First-principles data

Within r²SCAN on r²SCAN+rVV10 geometries, a free-standing ZrO2 slab (parent phase: tetragonal P42/nmc, orientation: (101), cation layers: 6) (indexed on a 3.6 × 3.6 × 5.2 Å cell, with 2 H2O taken up on each face, doped with 2 Y for Zr and 1 O vacancy per 45 Å² cell, dopants in the second cation layer) (remark: the same calculation in r2SCAN+rVV10 missed its lab check; includes a lasting rearrangement of the host) is found to have an energy of segregation from the film centre (negative if exothermic) of -0.252 eV per Y.